Relaxed structures from a DFT study of the reaction Y-O + NH3 → Y-NH2 + H-O of one molecule with one Y-O bond in amorphous Y2O3

They can include metastable forms, forms that only their symmetry keeps from distorting, and reference structures, such as a clean host or a free molecule. Many lattices were held, and may come from another functional. Learned potentials proposed many of the starting structures, and made any amorphous part.

A cell of the film with the gas or its products, at a minimum along the reaction's path (3 H, 1 N, 63 O and 42 Y atoms), relaxed in r2SCAN+rVV10:
109
Lattice="11.4473 -0.6291 -0.2426 -0.6372 11.466 -0.0217 -0.2428 -0.0227 11.6724" pbc="T T T"
O 9.499 6.175 -0.094
Y 2.096 6.459 -0.066
O 3.171 10.774 -0.075
O 8.928 3.279 -0.005
H 11.34 0.958 0.241
O 6.714 1.139 0.17
O 2.474 4.058 0.52
Y 4.65 4.653 0.534
O 9.375 -0.04 0.565
O 8.047 8.85 0.828
O 5.433 9.777 0.759
O 3.996 6.983 0.93
Y 1.211 10.415 1
Y 0.251 4.378 1.242
Y 8.265 4.973 1.202
Y 6.211 7.78 1.267
O 10.774 8.68 1.305
Y 8.556 1.74 1.517
Y 5.275 0.126 1.571
Y 2.634 2.184 1.786
O 6.252 5.504 1.825
O 1.078 6.303 1.822
O 4.662 2.895 1.982
Y 9.228 10.079 2.214
O 0.729 0.407 2.422
O 10.22 3.079 2.388
O 1.799 8.978 2.656
O 3.388 0.327 2.865
Y -0.215 7.637 2.927
O 1.434 3.388 3.01
O 9.145 6.05 2.975
O 7.66 3.186 3.093
Y 3.427 7.505 3.143
O 5.582 8.033 3.329
O 9.293 0.594 3.376
O 6.162 0.116 3.607
Y 5.693 4.163 3.634
Y -0.109 2.036 3.834
O 8.093 9.289 3.994
O 3.79 5.521 4.103
Y 1.032 10.546 4.126
Y 9.678 4.205 4.221
O -0.508 9.092 4.606
Y 7.657 1.429 4.707
O 0.285 6.203 4.659
Y 7.987 7.164 4.683
Y 5.941 9.641 4.8
Y 4.327 0.873 4.867
Y 1.871 4.559 4.917
O 6.544 5.538 5.08
O 3.725 8.404 5.212
O 0.323 0.519 5.313
O 5.701 2.591 5.396
O -0.093 3.554 5.446
O 2.82 2.411 5.712
Y 9.445 10.154 5.68
O 2.171 11.045 5.826
O 8.691 2.917 5.856
O 9.165 5.577 5.877
Y 4.749 6.563 6.059
O 8.189 -0.242 6.169
O 6.508 8.077 6.331
O 4.788 10.973 6.28
Y -0.434 7.424 6.375
O 9.257 8.139 6.385
O 2.888 5.18 6.783
Y 7.512 4.535 6.911
Y 3.249 9.518 7.057
Y 1.559 0.973 7.197
Y 10.477 3.12 7.209
Y 4.203 3.244 7.238
O 1.312 8.308 7.395
O 5.465 4.95 7.537
O 10.628 10.437 7.697
Y 6.815 0.141 7.893
O -0.032 5.681 7.963
Y 8.01 8.089 8.091
O 4.053 7.596 8.182
Y 2.123 6.449 8.371
O 5.666 1.896 8.575
O 0.101 2.281 8.59
O 8.766 3.597 8.603
O 2.127 10.923 8.567
O 2.873 2.299 8.681
O 7.653 6.087 8.66
O 10.123 7.49 9.108
Y 0.415 9.521 9.059
Y 5.494 6.044 9.421
O 4.976 10.528 9.401
Y 10.358 0.027 9.527
O 8.25 0.73 9.465
Y 9.794 5.355 9.572
O 8.291 9.608 9.642
Y 4.015 0.711 9.808
O 3.226 5.357 10.049
Y 7.283 2.656 10.083
Y 1.486 3.328 10.123
O 1.822 8.16 10.304
O 5.816 7.79 10.645
Y 3.943 8.958 10.617
O 0.216 5.146 10.743
O 6.03 4.383 10.815
O -0.314 10.657 10.849
H 1.609 0.771 10.965
Y 9.433 8.298 11.142
Y 6.837 10.516 11.063
H 10.232 2.103 11.182
O 2.251 1.457 11.256
N -0.259 2.345 11.493

A cell of the film after the reaction (3 H, 1 N, 63 O and 42 Y atoms), relaxed in r2SCAN+rVV10:
109
Lattice="11.4473 -0.6291 -0.2426 -0.6372 11.466 -0.0217 -0.2428 -0.0227 11.6724" pbc="T T T"
O 9.433 6.241 -0.161
O 8.744 3.249 -0.03
H 5.782 1.835 0.217
O 3.381 0.281 0.274
O 2.525 3.631 0.306
O 4.887 9.637 0.298
O 9.458 -0.104 0.444
H -0.078 1.605 0.426
Y 4.664 4.462 0.48
Y 1.076 10.278 0.74
O 7.795 8.9 0.817
O 6.73 0.663 0.867
O 3.934 6.699 0.957
Y 5.918 7.786 1.038
Y 8.164 5.033 1.087
O 10.62 8.635 1.248
Y 0.491 4.282 1.273
Y 8.599 1.68 1.456
Y 2.829 1.921 1.766
O 1.223 6.269 1.85
O 6.22 5.611 1.915
Y 4.538 10.991 1.905
O 4.598 3.046 2.177
Y 9.127 10.035 2.159
O 10.338 3.022 2.299
O 0.802 0.346 2.352
O 1.752 9.003 2.536
Y -0.236 7.609 2.841
O 5.089 8.807 2.842
O 9.178 6.018 2.939
O 1.575 3.265 2.96
O 7.729 3.196 3.064
Y 3.29 7.479 3.069
O 3.445 0.293 3.188
O 9.313 0.539 3.34
Y 5.72 4.207 3.622
Y -0.059 1.99 3.724
O 6.12 0.115 3.842
O 8.002 9.225 3.975
Y 1.046 10.564 4.044
Y 9.668 4.146 4.099
O 3.829 5.57 4.141
O -0.513 9.04 4.535
Y 7.671 1.43 4.635
O 0.367 6.201 4.598
Y 8.098 7.131 4.674
Y 1.907 4.507 4.82
Y 5.873 9.63 4.825
Y 4.347 0.91 5.045
O 6.568 5.628 5.072
O 0.285 0.506 5.248
O 3.739 8.342 5.157
O -0.081 3.518 5.369
O 5.716 2.681 5.452
Y 9.408 10.164 5.627
O 2.772 2.439 5.783
O 8.661 2.916 5.805
O 9.243 5.499 5.842
O 2.054 11.078 5.908
Y 4.734 6.541 6.039
O 8.188 -0.229 6.164
Y -0.415 7.413 6.286
O 6.488 8.05 6.281
O 9.278 8.134 6.35
O 4.748 10.892 6.394
O 2.868 5.162 6.729
Y 7.463 4.524 6.835
Y 3.115 9.506 6.937
Y 1.418 1.084 7.113
Y 10.414 3.185 7.105
Y 4.171 3.267 7.271
O 1.241 8.264 7.436
O 5.426 4.975 7.555
O 10.621 10.487 7.657
Y 6.838 0.236 7.896
O -0.012 5.648 8.008
Y 7.962 8.137 8.026
Y 2.093 6.366 8.246
O 3.954 7.668 8.179
O 5.659 2.009 8.411
O -0.011 2.341 8.518
O 8.737 3.675 8.541
O 7.632 6.127 8.563
O 2.775 2.245 8.739
O 2.353 10.594 8.84
Y 0.324 9.573 9.038
O 10.05 7.533 9.095
Y 5.52 6.142 9.396
Y 9.766 5.41 9.55
O 8.142 9.72 9.526
O 5.03 10.796 9.477
Y 10.23 0.073 9.558
O 8.12 0.896 9.593
Y 4.054 0.872 9.898
Y 7.164 2.885 9.979
Y 1.348 3.456 9.994
O 3.117 5.427 9.989
Y 3.84 9.064 10.08
O 5.815 7.987 10.392
O 0.215 5.223 10.818
O 1.648 8.585 10.771
O -0.563 10.61 10.772
O 6.266 4.849 10.944
H 10.266 2.12 11.11
Y 9.237 8.364 11.077
Y 6.671 10.539 11.076
O 5.145 2.399 11.173
N -0.229 2.345 11.413
Y 1.834 6.59 11.564

A cell of the film after the gas was taken out (63 O and 42 Y atoms), relaxed in r2SCAN+rVV10:
105
Lattice="11.4473 -0.6291 -0.2426 -0.6372 11.466 -0.0217 -0.2428 -0.0227 11.6724" pbc="T T T"
O 8.986 3.299 -0.055
O 3.171 10.793 -0.07
O 9.581 6.154 -0.01
O 6.813 1.114 0.222
O 9.562 0.014 0.379
Y 4.683 4.673 0.546
O 2.483 4.135 0.587
O 5.432 9.784 0.74
O 8.035 8.926 0.808
O 4.001 6.993 0.898
Y 1.141 10.611 0.866
Y 0.34 4.481 1.345
Y 8.31 4.936 1.256
Y 6.224 7.795 1.263
O 10.762 8.733 1.31
Y 8.665 1.737 1.435
Y 5.302 0.13 1.583
Y 2.701 2.203 1.775
O 6.294 5.526 1.816
O 1.141 6.366 1.847
O 4.734 2.914 1.948
Y 9.253 10.123 2.171
O 0.727 0.448 2.445
O 10.266 3.093 2.384
O 1.813 9.046 2.586
O 3.427 0.375 2.887
Y -0.216 7.691 2.903
O 1.457 3.39 3.024
O 9.179 6.047 2.998
O 7.706 3.197 3.051
Y 3.4 7.531 3.117
O 9.317 0.603 3.309
O 5.562 8.061 3.307
O 6.178 0.105 3.616
Y 5.726 4.161 3.622
Y -0.078 2.038 3.853
O 8.131 9.284 3.969
O 3.809 5.518 4.075
Y 1.058 10.553 4.07
Y 9.733 4.2 4.254
O 0.292 6.167 4.632
O -0.45 9.068 4.613
Y 7.686 1.438 4.663
Y 8.01 7.159 4.677
Y 5.96 9.642 4.796
Y 4.342 0.862 4.877
Y 1.906 4.54 4.927
O 6.569 5.532 5.064
O 3.705 8.382 5.201
O 0.316 0.507 5.321
O 5.738 2.581 5.387
O -0.046 3.522 5.514
O 2.845 2.398 5.708
Y 9.436 10.151 5.681
O 2.158 11.04 5.82
O 8.734 2.899 5.855
O 9.171 5.577 5.88
Y 4.764 6.553 6.03
O 8.165 -0.24 6.132
Y -0.416 7.398 6.346
O 6.537 8.059 6.311
O 4.773 10.93 6.277
O 9.297 8.134 6.384
O 2.919 5.166 6.772
Y 7.534 4.515 6.904
Y 3.232 9.493 7.043
Y 1.562 0.932 7.19
Y 4.234 3.223 7.232
Y 10.498 3.055 7.286
O 1.309 8.273 7.369
O 5.483 4.939 7.514
O 10.598 10.463 7.711
Y 6.767 0.141 7.886
O -0.021 5.627 8.007
Y 8.033 8.036 8.082
O 4.069 7.572 8.157
Y 2.138 6.433 8.342
O 5.635 1.891 8.591
O 2.849 2.28 8.633
O 8.754 3.571 8.597
O 2.08 10.89 8.553
O 7.654 6.045 8.689
O 0.044 2.298 8.885
Y 0.373 9.469 9.024
O 10.11 7.411 9.12
O 8.228 0.697 9.434
Y 5.502 6.025 9.404
O 4.946 10.543 9.426
Y 10.323 -0.055 9.602
Y 9.796 5.275 9.641
O 8.26 9.563 9.617
Y 3.865 0.696 9.864
O 3.199 5.297 10.028
Y 7.286 2.633 10.081
Y 1.652 3.327 10.147
O 1.844 8.119 10.229
O 5.809 7.766 10.647
Y 3.947 8.961 10.622
O 6.009 4.348 10.789
O 0.207 5.018 10.834
O -0.427 10.489 10.803
Y 6.834 10.525 11.037
Y 9.42 8.266 11.144
O 2.1 1.533 11.358
Y 1.871 6.445 11.579

A cell of the film with the gas or its products, at a minimum along the reaction's path (3 H, 1 N, 63 O and 42 Y atoms), relaxed in r2SCAN+rVV10:
109
Lattice="11.4605 0.2655 0.0945 0.2655 11.884 0.126 0.0944 0.126 11.3829" pbc="T T T"
O 1.058 1.273 0.075
O 2.151 4.73 0.352
O 7.258 8.788 0.402
O 10.383 11.114 0.422
Y 3.517 6.849 0.51
O 10.29 7.901 0.537
O 1.471 7.455 0.639
O 9.811 2.325 0.713
O 7.239 3.051 0.674
O 10.495 5.003 0.827
Y 2.814 0.474 1.126
Y 5.999 1.316 1.165
O 7.742 5.817 1.163
H 1.288 3.88 1.308
O 4.841 5.174 1.285
Y 0.438 9.355 1.293
H 1.119 2.264 1.379
O 7.078 11.119 1.737
Y 10.942 0.822 1.841
Y 0.268 6.132 1.923
Y 5.452 9.417 1.943
N 1.037 3.101 1.999
Y 8.809 3.941 1.95
Y 8.549 7.845 1.986
O 1.526 10.995 2.004
O 4.036 1.965 2.251
H 11.506 3.457 2.378
Y 3.326 4.036 2.386
O 4.06 7.569 2.573
O 4.189 11.072 2.852
Y 6.007 5.891 2.96
O 6.658 7.911 3.209
O 6.734 1.464 3.297
O 1.032 8.441 3.311
O 1.656 5.284 3.399
O 10.075 6.824 3.444
O 10.181 11.563 3.473
O 8.825 9.268 3.566
O 0.733 0.971 3.688
O 10.106 3.395 3.773
Y 8.032 11.357 3.764
O 7.638 4.664 3.874
O 4.353 5.071 4.09
Y 2.27 10.561 4.06
Y 4.586 1.086 4.253
Y 2.839 7.002 4.314
Y 0.836 3.133 4.493
Y 10.682 9.032 4.668
O 2.888 2.571 5.036
Y 7.588 2.665 5.005
Y 9.497 5.385 5.034
Y 10.634 0.639 5.187
O 6.497 10.589 5.217
Y 7.35 8.447 5.254
O 0.496 10.428 5.497
O 2.954 8.926 5.63
O 3.519 11.702 5.628
O 8.469 0.757 5.66
O 5.626 2.421 5.691
Y 4.222 4.033 6.096
O 11.373 4.85 6.099
O 5.551 8.064 6.286
O 9.004 9.737 6.263
O 0.337 1.808 6.371
O 2.822 5.874 6.382
O 8.48 6.8 6.478
O 11.407 7.991 6.471
O 8.77 3.807 6.578
Y 4.834 10.152 6.589
Y 2.365 1.209 6.944
Y 1.383 9.382 7.171
O 5.475 5.277 7.343
Y 0.877 5.982 7.394
Y 7.974 11.352 7.502
Y 4.208 7.043 7.694
Y 10.671 3.469 7.756
Y 7.496 5.035 7.894
Y 9.541 8.379 7.857
O 5.824 11.741 7.947
O 3.579 2.675 8.072
O 2.144 11.263 8.3
O 2.045 7.607 8.508
O 4.638 9.084 8.605
O 11.136 9.756 8.771
O 1.008 4.204 8.874
O 7.918 9.509 9.034
O 6.868 3.26 9.144
O 10.672 6.904 9.089
Y 5.298 1.588 9.228
O 9.248 12.027 9.204
O 10.846 2.021 9.368
O 9.464 4.296 9.594
O 7.366 6.385 9.676
Y 3.145 4.217 9.769
Y 11.508 11.754 9.808
O 4.411 6.087 9.921
Y 6.325 8.318 9.958
Y 3.51 10.351 9.959
Y 0.576 7.986 10.061
Y 8.594 2.218 10.188
O 6.936 0.788 10.62
Y 9.346 6.195 10.706
O 1.497 9.971 10.733
O 4.626 3.055 10.826
Y 11.515 3.508 10.867
Y 6.197 4.681 10.954
Y 8.359 10.822 11.048
O 4.429 12.037 10.964
O 4.592 8.916 11.387

A cell of the film with the gas or its products, at a minimum along the reaction's path (3 H, 1 N, 63 O and 42 Y atoms), relaxed in r2SCAN+rVV10:
109
Lattice="11.4605 0.2655 0.0945 0.2655 11.884 0.126 0.0944 0.126 11.3829" pbc="T T T"
O 7.221 8.73 0.431
O 10.364 11.091 0.485
H 1.969 4.19 0.609
Y 3.51 6.881 0.591
O 10.275 7.833 0.562
O 9.826 2.288 0.658
O 7.209 3.017 0.687
O 1.459 7.449 0.713
O 10.517 4.919 0.881
Y 2.789 0.576 1.174
Y 6.047 1.217 1.199
O 7.716 5.758 1.177
H 1.208 2.321 1.308
Y 0.43 9.378 1.342
O 4.712 5.104 1.371
H 0.42 3.623 1.783
O 7.131 11.061 1.763
Y 10.96 0.868 1.886
N 1.307 3.126 1.946
Y 0.219 6.136 1.944
Y 8.83 3.829 1.953
Y 8.529 7.81 1.999
Y 5.437 9.421 2.016
O 1.559 11.005 1.984
O 4.17 1.951 2.25
O 4.078 7.632 2.618
Y 3.383 3.94 2.753
Y 6.04 5.853 2.948
O 4.183 11.116 2.87
O 6.804 1.398 3.305
O 1.706 5.361 3.347
O 6.662 7.852 3.256
O 10.04 6.749 3.44
O 1.036 8.508 3.387
O 10.275 11.416 3.502
O 8.812 9.209 3.606
O 0.85 0.865 3.721
O 9.973 2.872 3.79
Y 8.076 11.308 3.788
O 7.689 4.626 3.86
Y 2.236 10.639 4.084
O 4.437 5.214 4.237
Y 4.664 1.029 4.259
Y 2.84 7.066 4.337
Y 0.737 3.064 4.358
Y 10.679 9.14 4.708
O 2.906 2.725 4.783
Y 7.666 2.627 4.982
Y 9.394 5.464 5.105
O 6.401 10.576 5.112
Y 10.601 0.682 5.165
Y 7.315 8.464 5.282
O 5.646 2.502 5.614
O 0.497 10.492 5.6
O 8.46 0.7 5.701
O 2.97 8.94 5.741
O 3.527 11.76 5.666
O 11.304 4.851 5.976
Y 4.186 4.021 6.096
O 0.32 1.849 6.296
O 8.943 9.729 6.301
O 2.785 5.89 6.392
O 5.591 8.079 6.441
O 8.396 6.794 6.52
O 11.347 8.027 6.487
O 8.696 3.844 6.596
Y 4.825 10.191 6.641
Y 2.271 1.173 6.965
Y 1.35 9.393 7.247
Y 0.814 5.98 7.322
Y 8.003 11.348 7.592
Y 10.645 3.479 7.708
O 5.183 5.148 7.698
Y 4.126 7.132 7.721
O 3.571 2.613 7.949
Y 7.352 4.996 7.928
Y 9.501 8.368 7.911
O 5.861 11.783 7.926
O 2.119 11.288 8.361
O 1.996 7.541 8.519
O 1.022 4.147 8.675
O 4.555 9.163 8.665
O 11.105 9.721 8.84
O 10.644 6.864 9.097
O 7.875 9.488 9.081
O 6.882 3.228 9.17
Y 5.279 1.589 9.25
O 10.867 2.001 9.279
O 9.272 11.998 9.269
Y 3.27 4.368 9.377
O 9.51 4.251 9.609
O 7.378 6.335 9.689
Y 11.516 11.763 9.898
O 4.523 6.342 10.031
Y 6.241 8.26 10.006
Y 0.56 7.926 10.107
Y 3.48 10.397 10.069
Y 8.608 2.191 10.19
O 6.929 0.746 10.615
O 4.513 3.215 10.624
Y 9.338 6.12 10.722
Y 11.59 3.48 10.775
O 1.473 9.91 10.753
O 4.16 0.244 10.899
Y 6.136 4.683 11.016
Y 8.358 10.767 11.07
O 2.025 4.922 11.214
O 1.074 1.28 11.387
O 4.561 8.972 11.468

A cell of the film after the reaction (3 H, 1 N, 63 O and 42 Y atoms), relaxed in r2SCAN+rVV10:
109
Lattice="11.4605 0.2655 0.0945 0.2655 11.884 0.126 0.0944 0.126 11.3829" pbc="T T T"
O 2.17 4.623 0.069
O 7.208 8.756 0.416
Y 3.576 7.077 0.531
O 1.438 7.2 0.541
O 10.397 11.024 0.511
O 10.258 7.849 0.554
O 9.891 2.293 0.712
O 10.666 4.887 0.744
O 7.26 3.037 0.769
O 7.745 5.721 1.104
Y 2.715 0.653 1.166
Y 6.027 1.248 1.229
O 4.788 5.329 1.252
Y 0.466 9.285 1.301
Y 10.949 0.751 1.822
O 7.145 11.073 1.777
N 1.306 2.65 1.919
H 0.441 3.203 1.895
Y 8.465 7.766 1.941
Y 8.951 3.934 2.004
O 1.555 10.918 2.044
Y 11.583 6.411 2.105
Y 5.417 9.501 2.061
Y 3.228 4.05 2.184
O 4.14 2.089 2.251
O 3.834 7.883 2.602
H 1.175 1.895 2.66
O 4.191 11.266 2.85
Y 6.054 5.725 2.961
O 9.73 6.247 3.173
O 6.572 7.771 3.205
O 1.579 5.181 3.318
O 0.723 8.144 3.256
O 6.724 1.342 3.371
O 10.24 11.444 3.538
O 8.828 9.104 3.599
O 0.915 0.879 3.766
Y 8.037 11.279 3.819
O 10.043 2.965 3.897
O 7.613 4.502 3.879
O 4.263 5.159 4.017
Y 2.331 10.715 4.127
Y 4.583 1.17 4.25
Y 2.725 7.036 4.272
Y 0.802 3.231 4.481
Y 10.655 9.302 4.739
Y 7.624 2.577 5.019
O 6.352 10.443 4.994
Y 10.611 0.82 5.149
O 2.818 2.628 5.078
Y 9.354 5.356 5.118
Y 7.286 8.396 5.234
O 5.618 2.567 5.635
O 2.917 8.965 5.631
O 0.513 10.582 5.574
O 8.468 0.661 5.705
O 3.574 11.768 5.688
Y 4.162 4.105 6.003
O 11.298 4.915 6.039
O 2.772 5.939 6.331
O 8.886 9.718 6.27
O 0.294 1.915 6.375
O 11.342 8.077 6.449
O 8.378 6.759 6.488
O 5.589 8.074 6.462
O 8.694 3.794 6.617
Y 4.872 10.212 6.626
Y 2.296 1.258 6.946
Y 1.357 9.454 7.224
Y 0.825 6.039 7.333
Y 8.069 11.365 7.649
O 5.143 5.142 7.692
Y 4.115 7.156 7.724
Y 10.658 3.558 7.821
Y 9.47 8.351 7.859
O 5.928 11.791 7.92
O 3.596 2.625 8.031
Y 7.361 4.962 7.957
O 2.093 11.326 8.355
O 1.979 7.602 8.476
O 4.523 9.22 8.643
O 1.073 4.245 8.821
O 11.083 9.755 8.784
O 10.636 6.866 9.033
O 7.911 9.521 9.077
O 6.833 3.225 9.212
Y 5.29 1.6 9.283
O 9.301 12.049 9.326
O 10.854 2.091 9.371
Y 3.366 4.381 9.389
O 9.291 4.3 9.478
O 7.387 6.397 9.662
Y 11.557 11.805 9.893
O 4.515 6.441 9.972
Y 0.506 7.965 10.039
Y 6.259 8.318 9.964
Y 3.47 10.494 10.049
Y 8.624 2.236 10.245
O 6.948 0.77 10.661
O 4.552 3.249 10.736
Y 9.384 6.085 10.672
O 1.517 9.833 10.744
O 4.155 0.327 10.925
Y 0.362 3.042 10.859
Y 6.236 4.718 11.03
Y 8.371 10.783 11.104
O 1.057 0.939 11.195
H 1.689 5.532 11.361
O 4.609 9.115 11.451

A cell of the film after the gas was taken out (63 O and 42 Y atoms), relaxed in r2SCAN+rVV10:
105
Lattice="11.4605 0.2655 0.0945 0.2655 11.884 0.126 0.0944 0.126 11.3829" pbc="T T T"
O 7.189 8.733 0.436
O 10.317 11.222 0.385
Y 3.488 6.966 0.533
O 10.215 7.939 0.483
O 1.431 7.537 0.618
O 9.954 2.41 0.684
O 10.59 5.037 0.706
O 7.302 3.046 0.781
O 1.403 2.113 0.969
O 7.726 5.734 1.054
Y 2.849 0.464 1.22
Y 6.123 1.281 1.296
O 4.734 5.211 1.298
Y 0.278 9.438 1.308
Y 3.08 3.747 1.49
O 7.151 11.06 1.781
Y 0.291 6.135 1.895
Y 8.506 7.698 1.947
Y 11.042 1.067 2.003
Y 8.999 4.005 1.981
Y 5.456 9.376 2.018
O 1.501 11.032 1.972
O 4.159 1.956 2.242
O 3.94 7.738 2.586
O 4.216 11.113 2.875
O 1.704 4.861 3.039
Y 5.985 5.693 2.995
O 9.879 6.226 3.15
O 6.63 7.729 3.21
O 0.765 8.17 3.236
O 6.751 1.317 3.398
O 10.324 11.422 3.469
O 8.857 9.094 3.564
O 1.008 0.949 3.736
O 10.143 2.762 3.712
Y 8.098 11.253 3.801
O 7.701 4.514 3.857
Y 2.334 10.674 4.096
Y 4.596 1.169 4.299
Y 2.854 6.974 4.294
Y 0.926 3.127 4.403
O 4.435 5.408 4.362
Y 10.687 9.234 4.705
Y 7.673 2.581 4.986
Y 10.656 0.759 5.138
Y 9.43 5.38 5.115
O 6.454 10.477 5.104
O 2.878 2.566 5.182
Y 7.307 8.375 5.232
O 0.549 10.523 5.52
O 5.676 2.576 5.637
O 2.967 8.91 5.599
O 8.517 0.652 5.657
O 3.571 11.723 5.667
O 11.365 4.816 5.997
Y 4.186 4.089 6.075
O 8.929 9.7 6.247
O 0.331 1.803 6.379
O 2.755 5.904 6.407
O 11.343 8.02 6.422
O 8.416 6.745 6.469
O 5.62 8.071 6.459
O 8.761 3.769 6.595
Y 4.88 10.189 6.62
Y 2.341 1.214 6.992
Y 1.377 9.376 7.163
Y 0.808 6 7.334
Y 8.008 11.354 7.553
O 5.189 5.136 7.724
Y 4.153 7.125 7.712
Y 10.734 3.437 7.809
Y 7.379 4.918 7.932
Y 9.464 8.348 7.851
O 5.883 11.829 7.908
O 3.602 2.623 8.101
O 2.089 11.228 8.294
O 2.009 7.61 8.501
O 4.566 9.176 8.626
O 1.065 4.221 8.718
O 11.066 9.724 8.709
O 10.658 6.888 9.038
O 7.898 9.532 9.073
O 9.251 12.153 9.172
Y 5.263 1.591 9.308
O 6.842 3.258 9.288
Y 3.298 4.428 9.427
O 11.151 2.023 9.493
O 9.431 4.24 9.513
O 7.398 6.38 9.598
Y 11.408 11.705 9.713
O 4.564 6.416 10.003
Y 6.24 8.288 9.976
Y 3.407 10.368 9.996
Y 0.53 7.98 10.065
Y 8.661 2.231 10.299
Y 9.353 6.141 10.62
O 3.977 0.281 10.741
O 6.931 0.774 10.69
O 1.363 10.011 10.721
Y 0.32 3.385 10.835
O 4.47 3.263 10.853
Y 6.233 4.734 11.035
Y 8.325 10.782 11.104
O 2.14 4.952 11.3
O 4.556 9.045 11.441

A cell of the film after the gas was taken out (63 O and 42 Y atoms), relaxed in r2SCAN+rVV10:
105
Lattice="11.4605 0.2655 0.0945 0.2655 11.884 0.126 0.0944 0.126 11.3829" pbc="T T T"
O 7.281 8.694 0.437
O 10.462 4.799 0.541
O 9.771 2.255 0.618
Y 3.561 7.169 0.649
O 10.307 7.74 0.551
O 10.379 11.028 0.581
O 1.473 7.427 0.683
O 7.147 3.053 0.765
O 7.697 5.686 1.081
Y 2.639 0.587 1.304
Y 6.025 1.197 1.253
O 4.676 5.377 1.37
Y 0.441 9.377 1.451
Y 0.26 5.859 1.614
Y 3.087 3.812 1.666
O 7.213 11.044 1.808
Y 10.921 0.968 1.908
Y 8.907 3.911 1.908
Y 8.545 7.634 1.958
Y 5.557 9.459 2.1
O 4.176 2.005 2.237
O 1.331 2.301 2.193
O 1.455 11.076 2.397
O 3.747 8.201 2.817
O 4.25 11.176 2.827
Y 6.064 5.581 3.022
O 9.931 6.004 3.025
O 1.756 5.089 3.111
O 6.626 7.628 3.25
O 6.723 1.262 3.419
O 0.955 8.357 3.442
O 8.907 8.991 3.628
O 10.269 11.423 3.603
O 10.292 2.466 3.726
O 7.741 4.393 3.83
Y 8.06 11.218 3.862
Y 2.655 10.09 4.034
Y 4.536 1.097 4.247
Y 0.88 3.223 4.251
Y 2.759 6.808 4.309
O 4.45 5.378 4.363
Y 10.747 9.344 4.76
O 6.306 10.347 4.935
O 2.802 2.501 5.043
Y 7.554 2.543 5.043
Y 9.389 5.415 5.069
Y 10.526 0.732 5.236
Y 7.301 8.37 5.284
O 0.719 10.615 5.521
O 3.548 11.606 5.648
O 5.566 2.512 5.657
O 8.46 0.689 5.814
O 11.322 4.91 5.906
O 3.123 8.711 5.882
Y 4.106 4.045 6.118
O 0.338 1.87 6.202
O 8.889 9.821 6.267
O 2.677 5.839 6.399
O 8.69 3.818 6.517
O 8.486 6.795 6.471
O 11.359 8.16 6.496
Y 4.932 10.217 6.738
Y 2.291 1.188 6.906
O 5.892 8.176 6.878
Y 0.737 6.052 7.344
Y 1.427 9.477 7.268
O 5.153 5.211 7.646
Y 10.656 3.511 7.701
Y 4.083 7.186 7.668
Y 8.028 11.403 7.755
Y 7.34 4.984 7.928
Y 9.512 8.457 7.863
O 5.875 11.855 7.974
O 3.481 2.659 8.084
O 2.094 11.354 8.422
O 1.948 7.556 8.523
O 0.933 4.239 8.733
O 4.405 9.247 8.715
O 11.145 9.811 8.829
O 10.61 6.968 9.06
O 7.929 9.564 9.126
O 10.829 2.087 9.282
O 6.696 3.29 9.253
O 9.214 4.324 9.304
Y 5.156 1.668 9.358
O 9.291 12.065 9.378
Y 3.117 4.491 9.51
O 7.274 6.392 9.657
Y 6.24 8.354 9.926
Y 11.546 11.842 9.984
O 4.377 6.415 10.061
Y 0.532 8.017 10.111
Y 3.458 10.546 10.129
Y 8.54 2.264 10.187
Y 9.296 6.104 10.567
O 6.903 0.767 10.65
Y 0.279 3.074 10.793
O 4.358 3.357 10.879
O 1.519 9.939 10.894
O 4.109 0.396 10.973
Y 6.116 4.781 11.031
Y 8.392 10.783 11.165
O 0.988 0.999 11.287
O 1.902 4.66 11.437
O 4.673 9.133 11.507
